DFT results

diamond cubic silicon, Co(Si) defect, spin-1/2 defect with charge 0 in a roughly C_3v configuration by r²SCAN on HSE06 geometries (remark: not fully relaxed; may be spin-contaminated) → sum of Co atomic spin populations 1.12 electrons, sum of Si atomic spin populations -0.12 electrons
m-hafnium oxide, Co(Hf) defect, defect charge 0, electron spin 5/2, point symmetry ~C1 by DD-PBE0 on HSE06 geometries (remark: a lower, rearranged state exists) → sum of Co atomic spin populations 3.18 electrons, sum of Hf atomic spin populations 0.00 electrons, sum of O atomic spin populations 1.82 electrons